In3P2Sb in I-4m2, (100) surface, 8.6 Å film by GGA-PBE => ionisation energy 4.59 eV
YNb₂V₄Sn₆ in C222 by r²SCAN => average bond length from V to its 10 closest atoms 2.833 Å
HfTiGeSi₃(100) in C2, 8.6 Å thin film by r2SCAN+D3(BJ)-ATM => surface energy per unit area 1.88 J m⁻²
In₆Ga₆TeS₂Se₉ in P31m by r2SCAN+D3(BJ) => calculated E_gap 0.97 eV
Ge₂N₂O(010) in Cmc2₁, 5.8 Å thin film by PBE+D3(BJ) => calculated E_gap 1.61 eV
GeCrTe₃, Al_Ge in a sheet, 1/6 substitution by LAK (remark: doubtful: the moment doesn't fit the electron count, so bands are partly filled on this k-mesh) => M_tot per cell 18 Bohr magnetons, largest single-site spin moment (m_max) 3.231 Bohr magnetons
Al₂GaAs₃(112̄0) in P3m1, 8.0 Å thin film by SCAN => calculated E_gap 1.32 eV
HgCd2S2Se in P3m1 by MACE-MPA-0 (machine-learned potential) => V/N 27.9 A^3/atom
HfTa₂Nb₃N₆ in Pm by LAK => near-Fermi-level density of states (DOS, window half-width ≈ 0.4 eV) 0.265 states/eV per atom
Ni₄GeSi(100) in Pmn2₁, 3.7 Å thin film by GGA-PBEsol => work function 4.83 eV
CdZn₂Se₃ in P3m1 by GGA-PBE => V/N 25.6 A^3/atom
chalcopyrite ZnGeP₂(110), 3.9 Å thin film by PBE+D3(BJ) => ionisation energy 5.70 eV